PET-MAD-S 1.6 (machine-learned potential) gives ZnHg₂STe₂ (space group P3m1, #156) a lowest zone-center optical phonon frequency (negative if imaginary) of 18.39 cm⁻¹. LDA predicts that Mn₂AlZn intermetallic (space group P4/mmm, #123) has an enthalpy of formation of 0.03 eV/atom. PBEsol predicts that iron zinc silicide (Fe₂ZnSi) (space group P4/mmm, #123) (uniaxial ε_[001] = +4.5%, ε_⊥ = 0) has a near-Fermi-level density of states (DOS, window half-width ≈ 0.2 eV) of 0.988 states/eV per atom, an average band velocity magnitude at E_F of 2.622 10⁵ m/s, a spin polarisation near the Fermi level of -61.27 %, a largest on-site spin moment of 0.762 μB, a MCA energy (positive for easy-axis anisotropy) of 0.041 meV per atom and a K_MCA (> 0 for an easy axis) of 0.580 MJ/m³. LDA predicts that MgIn2 (space group I4/mmm) (+4.5% uniaxial strain along [110]) has an average volume per atom of 22.6 Å3/atom. PBEsol predicts that Sc₃Ga intermetallic (space group Pm3̄m, #221) has an enthalpy of formation of -0.34 eV/atom. SCAN+rVV10 gives zirconium tantalum tin selenide (ZrTa₂SnSe₈) (space group P2/m, #10) (-1% uniaxial strain parallel to [010]) an average volume per atom of 24.5 Å3/atom. r2SCAN gives palladium tin antimonide (Pd₁₂Sn₃Sb) (space group Fmm2, #42) a near-Fermi-level density of states (DOS, window half-width ≈ 0.4 eV) of 0.406 states/eV per atom. HSE06 gives TiRuAl2 (space group F-43m) (+1.5% biaxial strain in the (111) plane) a calculated E_g (direct) of 0.819 eV, a hole effective mass m_h* harmonically averaged over directions of 0.517 m_e, an energy relative to the unstrained structure of 6.947 meV per atom and an average in-plane stress (tensile positive) of 5.588 GPa. PET-OMAD-S (machine-learned potential) gives Mo₁₀B₄AsP (space group I422, #97) (-1% uniaxial strain parallel to [100]) an average volume per atom of 12.4 Å3/atom. PBEsol predicts that ZrMnIr intermetallic (space group Imma, #74) ((001) biaxial strain, ε = -0.75%) has a net magnetic moment μ of 0.00 μ_B/atom. HISS+SOC predicts that AtBr₂Cl (space group Cmc2₁, #36) has a calculated E_g (direct) of 2.581 eV and a hole effective mass m_h* harmonically averaged over directions of 2.430 m_e. PBEsol gives SbAl2B2As5 (space group R3m) a near-Fermi-level density of states (DOS, window half-width ≈ 0.2 eV) of 0.409 states/eV per atom.